Simulation summary

When V_{Ga} (q = 0) in rhombohedral GaCu₂NiSc₄ (R-3m) (32-atom host supercell) is calculated with r2SCAN, the average outward displacement of the defect's nearest neighbors is 0.002 Å and the greatest distance moved by any host atom is 0.111 Å.
We ran HSE06 on tetragonal CuPt₅Co₄ (110) (P4/mmm) (film thickness 7.6 Å) and found that its magnetic moment is 1.10 μB/atom.
When monoclinic WNbS₄ (P2/m) is calculated with RPA@r²SCAN, the ΔE_mix vs. R-3m NbS₂ and R-3m WS₂ is 7.863 meV per atom.
We ran optB88-vdW on a sheet of ReMo₃TaS₁₀ and found that its calculated max. energy gap near EF is 0.737 eV and its calculated gap between the highest occupied and lowest unoccupied levels is 0.737 eV.